Calculated properties

Formula & Space group & Case & Functional & Result \\
\hline
FeNi$_{4}$ & I4/m, no. 87 & - & MACE-MPA-0 (machine-learned potential) & G$_{H}$ 93.95 GPa; modulus of elasticity (Hill average) 244.0 GPa; Voigt-Reuss-Hill Poisson ratio ν$_{VRH}$ 0.298; aggregate compressional wave velocity V$_{P}$ 6.140 km/s; shear sound speed (polycrystalline) 3.291 km/s; θ$_{D}$ from elastic constants 490.1 K \\
CsK$_{2}$InCl$_{6}$ & R3, no. 146 & neutral point defect In$_{\mathrm{i}}$, supercell size: 40 atoms & HSEsol & computed largest gap near E$_{F}$ 1.852 eV; computed HOMO-LUMO gap 1.096 eV; total spin moment m$_{s}$ of the cell 1 Bohr magnetons; maximum site-projected spin moment 0.371 Bohr magnetons \\
Rb$_{2}$PdSSe & Imm2, no. 44 & - & PET-OMAD-S (machine-learned potential) & lowest optical phonon frequency at Γ (imaginary shown as negative) 57.53 cm^-1 \\
scandium monotelluride & P6$_{3}$/mmc, no. 194 & point defect In$_{\mathrm{Sc}}$, sublattice concentration 1/16 & r²SCAN & mean density of states in a window of roughly ±0.4 eV centred on E$_{F}$ 0.622 states/eV per atom \\